First-principles data

- tetragonal Cd1 Ge1 O4 Sr1 (I$\bar{4}$, #82): HSE ΔE$_f$ -1.89 eV/atom
- cubic Ga3 O12 Pr3 Sc2 (Ia$\bar{3}$d, #230): r²SCAN ΔE$_f$ -3.18 eV/atom
- chalcopyrite cadmium germanium arsenide (I$\bar{4}$2d, #122): r²SCAN ΔE$_f$ -0.15 eV/atom [measured: formation enthalpy = -64.8 kJ/mol]
- LaNi2As2 (I4/mmm): r²SCAN ΔE$_f$ -0.90 eV/atom
- tetragonal B4 Co4 La1 (P4$_2$/n, #86): r²SCAN ΔE$_f$ -0.36 eV/atom
- rhombohedral silver hydrosulfide (AgSH) (R3m, #160): r²SCAN+rVV10 ΔE$_f$ -0.11 eV/atom
- tetragonal Ca1 Ge1 Pt1 (I4$_1$md, #109): r²SCAN ΔE$_f$ -0.96 eV/atom
- trigonal Cl1 In1 S1 Si2 (P3m1, #156): vdW-DF3-opt2 ΔE$_f$ -0.51 eV/atom